r²SCAN predicts that InAlP2 (P-4m2) with S on 1.56% of the P sites (3.4×10²⁰ cm⁻³) (ordered alloy, periodic array of neutral dopants, at the undoped r2SCAN lattice, no spin-orbit coupling) (remark: the same calculation in HSE06 missed its lab check) has a m*$_e$,opt of the undoped host in the RBA at matched carrier density of 0.428 m0 and an unscreened plasmon energy of the undoped host at matched electron density in the rigid-band approximation (RBA) of 1.05 eV.

r²SCAN predicts that B-doped 3C-SiC (F-43m, 7.6×10²⁰ cm⁻³, 1.56% of Si sites substituted) (periodic array of neutral dopants, at the undoped r2SCAN lattice, no spin-orbit coupling) (remark: the same calculation in HSE06 missed its lab check) has an optical effective mass m*$_{opt}$ (undoped host, rigid bands, same hole concentration) of 0.688 m0 and a ħω_p (unscreened, undoped host in the RBA, equal hole density) of 1.23 eV.

HSE06 on r²SCAN geometries gives AlAs (space group F-43m) doped with Te to 1.4×10²¹ cm⁻³ (6.25% substitution of As) (periodic array of neutral dopants, at the undoped r2SCAN lattice, no spin-orbit coupling) (remark: this method missed its lab check) a m*$_e$,opt of the undoped host in the RBA at matched carrier density of 0.427 m0 and an unscreened plasmon energy of the undoped host at matched electron density in the rigid-band approximation (RBA) of 2.10 eV.

LAK on r²SCAN geometries predicts that InAlP2 (P-4m2) with Zn on 6.25% of the In sites (6.8×10²⁰ cm⁻³) (ordered alloy, periodic array of neutral dopants, at the undoped r2SCAN lattice, no spin-orbit coupling) (remark: the same calculation in HSE06 missed its lab check) has an optical effective mass m*$_{opt}$ (undoped host, rigid bands, same hole concentration) of 0.700 m0 and a ħω_p (unscreened, undoped host in the RBA, equal hole density) of 1.16 eV.

TASK on r²SCAN geometries gives cubic SrTiO$_3$ (Pm-3m) doped with Ce on 6.25% of the Sr sites (1.0×10²¹ cm⁻³) (periodic array of neutral dopants, at the undoped r2SCAN lattice, no spin-orbit coupling) (remark: the same calculation in HSE06 missed its lab check; forms that distort the whole host were lower) a m*$_e$,opt of the undoped host in the RBA at matched carrier density of 0.761 m0 and an unscreened plasmon energy of the undoped host at matched electron density in the rigid-band approximation (RBA) of 1.38 eV.

TASK on r²SCAN geometries gives substitutionally S-doped InAlP$_2$ (P-4m2, 3.12% of P sites, 6.8×10²⁰ cm⁻³) (ordered alloy, periodic array of neutral dopants, at the undoped r2SCAN lattice, no spin-orbit coupling) (remark: the same calculation in HSE06 missed its lab check; the sampled k-points may miss some valleys) an optical effective mass for the same electron doping modelled by a uniform neutralising background instead of dopants of 0.472 m0 and a bare free-carrier plasmon energy of the impurity-free host with the same number of added electrons in jellium of 1.41 eV.

TASK on r²SCAN geometries predicts that beryllium-doped silicon (Fd-3m) with a substitutional dopant concentration of 7.7×10²⁰ cm⁻³ (1.56 at.%) (periodic array of neutral dopants, at the undoped r2SCAN lattice, no spin-orbit coupling) (remark: the same calculation in HSE06 missed its lab check) has an optical effective mass m*$_{opt}$ (undoped host, rigid bands, same hole concentration) of 0.362 m0 and a ħω_p (unscreened, undoped host in the RBA, equal hole density) of 2.43 eV.

TASK on r²SCAN geometries gives GaAlAs$_2$ (P-4m2) with a substitutional Si concentration of 3.4×10²⁰/cm³ (3.12% of Al lattice sites) (ordered alloy, periodic array of neutral dopants, at the undoped r2SCAN lattice, no spin-orbit coupling) (remark: the same calculation in HSE06 missed its lab check; the sampled k-points may miss some valleys) an optical effective mass for the same electron doping modelled by a uniform neutralising background instead of dopants of 0.281 m0 and a bare free-carrier plasmon energy of the impurity-free host with the same number of added electrons in jellium of 1.30 eV.

r²SCAN predicts that anatase TiO$_2$ (I41/amd) with W at 6.25% of the Ti positions and a dopant density of 1.8 × 10²¹ /cm³ (periodic array of neutral dopants, at the undoped r2SCAN lattice, no spin-orbit coupling) (remark: the same calculation in HSE06 missed its lab check) has a m*$_e$,opt of the undoped host in the RBA at matched carrier density of 1.47 m0 and an unscreened plasmon energy of the undoped host at matched electron density in the rigid-band approximation (RBA) of 1.85 eV.

TASK on r²SCAN geometries gives GaP (F-43m) with C on 6.25% of the P sites (1.5×10²¹ cm⁻³) (periodic array of neutral dopants, at the undoped r2SCAN lattice, no spin-orbit coupling) (remark: the same calculation in HSE06 missed its lab check) an optical effective mass m*$_{opt}$ (undoped host, rigid bands, same hole concentration) of 0.461 m0 and a ħω_p (unscreened, undoped host in the RBA, equal hole density) of 2.15 eV.

r²SCAN predicts that SiGe:Zn (F-43m, N_Zn = 7.3×10²⁰ cm⁻³, 3.12% of Si sites) (ordered alloy, periodic array of neutral dopants, at the undoped r2SCAN lattice, no spin-orbit coupling) (remark: the same calculation in HSE06 missed its lab check) has an optical effective mass m*$_{opt}$ (undoped host, rigid bands, same hole concentration) of 0.347 m0 and a ħω_p (unscreened, undoped host in the RBA, equal hole density) of 2.41 eV.

TASK on r²SCAN geometries gives cubic BN (F-43m) doped with Sn on 6.25% of the B sites (5.3×10²¹ cm⁻³) (periodic array of neutral dopants, at the undoped r2SCAN lattice, no spin-orbit coupling) (remark: the same calculation in HSE06 missed its lab check) a m*$_e$,opt of the undoped host in the RBA at matched carrier density of 0.456 m0 and an unscreened plasmon energy of the undoped host at matched electron density in the rigid-band approximation (RBA) of 4.01 eV.

LAK on r²SCAN geometries gives GaP (space group F-43m) doped with Te to 1.5×10²¹ cm⁻³ (6.25% substitution of P) (periodic array of neutral dopants, at the undoped r2SCAN lattice, no spin-orbit coupling) (remark: the same calculation in HSE06 missed its lab check) a m*$_e$,opt of the undoped host in the RBA at matched carrier density of 0.431 m0 and an unscreened plasmon energy of the undoped host at matched electron density in the rigid-band approximation (RBA) of 2.22 eV.

HSE06 on r²SCAN geometries predicts that BAs (space group F-43m) doped with Zn to 2.3×10²¹ cm⁻³ (6.25% substitution of B) (periodic array of neutral dopants, at the undoped r2SCAN lattice, no spin-orbit coupling) (remark: this method missed its lab check) has an optical effective mass m*$_{opt}$ (undoped host, rigid bands, same hole concentration) of 0.380 m0 and a ħω_p (unscreened, undoped host in the RBA, equal hole density) of 2.88 eV.

TASK on r²SCAN geometries predicts that tantalum-doped anatase TiO$_2$ (I41/amd), 1.56% Ti-site substitution, 4.6×10²⁰ cm⁻³ (periodic array of neutral dopants, at the undoped r2SCAN lattice, no spin-orbit coupling) (remark: the same calculation in HSE06 missed its lab check) has a m*$_e$,opt of the undoped host in the RBA at matched carrier density of 0.811 m0 and an unscreened plasmon energy of the undoped host at matched electron density in the rigid-band approximation (RBA) of 0.881 eV.

LAK on r²SCAN+rVV10 geometries gives As-doped 2H-MoTe$_2$ (P63/mmc) with 1.56% of Te sites substituted (4.1×10²⁰ cm⁻³) (bulk layered crystal, periodic array of neutral dopants, at the undoped r2SCAN+rVV10 lattice, no spin-orbit coupling) (remark: the same calculation in HSE06 missed its lab check) an optical effective mass m*$_{opt}$ (undoped host, rigid bands, same hole concentration) of 1.14 m0 and a ħω_p (unscreened, undoped host in the RBA, equal hole density) of 0.700 eV.

HSE06 on r²SCAN geometries predicts that SiGe (F-43m) with Zn on 6.25% of the Si sites (1.5×10²¹ cm⁻³) (ordered alloy, periodic array of neutral dopants, at the undoped r2SCAN lattice, no spin-orbit coupling) (remark: this method missed its lab check) has an optical effective mass m*$_{opt}$ (undoped host, rigid bands, same hole concentration) of 0.388 m0 and a ħω_p (unscreened, undoped host in the RBA, equal hole density) of 3.23 eV.

LAK on r²SCAN geometries predicts that BAs (space group F-43m) doped with Ge to 2.3×10²¹ cm⁻³ (6.25% substitution of B) (periodic array of neutral dopants, at the undoped r2SCAN lattice, no spin-orbit coupling) (remark: the same calculation in HSE06 missed its lab check) has a m*$_e$,opt of the undoped host in the RBA at matched carrier density of 0.419 m0 and an unscreened plasmon energy of the undoped host at matched electron density in the rigid-band approximation (RBA) of 2.74 eV.

TASK on r²SCAN geometries predicts that BAs (F-43m) with Se on 6.25% of the As sites (2.3×10²¹ cm⁻³) (periodic array of neutral dopants, at the undoped r2SCAN lattice, no spin-orbit coupling) (remark: the same calculation in HSE06 missed its lab check) has a m*$_e$,opt of the undoped host in the RBA at matched carrier density of 0.388 m0 and an unscreened plasmon energy of the undoped host at matched electron density in the rigid-band approximation (RBA) of 2.85 eV.

TASK on r²SCAN geometries predicts that Si3Ge (P-4m2) with P on 1.04% of the Si sites (3.8×10²⁰ cm⁻³) (ordered alloy, periodic array of neutral dopants, site beside 4 Si, at the undoped r2SCAN lattice, site symmetry -42m, no spin-orbit coupling) (remark: the same calculation in HSE06 missed its lab check; another form is close in energy, and other methods may prefer it) has a m*$_e$,opt of the undoped host in the RBA at matched carrier density of 0.433 m0 and an unscreened plasmon energy of the undoped host at matched electron density in the rigid-band approximation (RBA) of 1.10 eV.

TASK on r²SCAN geometries predicts that BAs (space group F-43m) doped with Mg to 1.1×10²¹ cm⁻³ (3.12% substitution of B) (periodic array of neutral dopants, at the undoped r2SCAN lattice, no spin-orbit coupling) (remark: the same calculation in HSE06 missed its lab check) has an optical effective mass m*$_{opt}$ (undoped host, rigid bands, same hole concentration) of 0.311 m0 and a ħω_p (unscreened, undoped host in the RBA, equal hole density) of 2.25 eV.